Computed values

formula; symmetry; case; theory; lowest optical phonon at the zone centre (negative if imaginary) [cm⁻¹]
Hf4TaW3Si4; I-42m, No. 121; -2.25% (001) biaxial strain; HSE06; -35.14
TiNiGa; P-62m; +0.5% biaxial strain in the (10-10) plane; r2SCAN; 130.5
ZrPt2O6; P-31m, No. 162; -; BLYP; 151.8
NiIn4; Pm-3m, No. 221; -; PET-OMat-S (machine-learned potential); 32.62